Calculated properties

Within r²SCAN, the (101) surface of BaCu2P2 (I4/mmm) (11.3 Å film) is found to have a density of states within about 0.2 eV of the Fermi energy of 0.535 states/eV per atom.

Within GGA-PBEsol, a neutral vacancy on the silicon sublattice (V_Si) (next to 8 Mo and 2 Si) in Mo9NiSi6 (C2) (32-atom cell) is found to have a density of states within about 0.4 eV of the Fermi energy of 0.623 states/eV per atom.